1. Rb3ClBr2 in P-3m1, on the lattice of Cs3ClBr2: HSE06 calculated band gap 5.08 eV
2. VRuGa in P6_3/mmc: rMS-RPBEl calculated band gap 0.00 eV
3. NbIr in P4/mmm, +2% uniaxial strain along [001]: PBEsol calculated band gap 0.00 eV; vs experimental value: unstrained NbIr (phase not stated): band gap 0 eV (a metal, no gap)
4. Ga2S2Te in Immm: HSE06 calculated band gap 0.00 eV
5. AsF3 in Ama2: r²SCAN+D3(BJ) calculated band gap 5.82 eV
6. Fe3Al3Si in R-3m: HSE06 calculated band gap 0.00 eV
7. ZrHfSe2Te2 in P2/m, +1.5% uniaxial strain along [100]: r²SCAN+rVV10+SOC calculated band gap 0.00 eV
8. Fe2Co in P-3m1, +1.2% biaxial strain in the (0001) plane: HSE06 calculated band gap 0.00 eV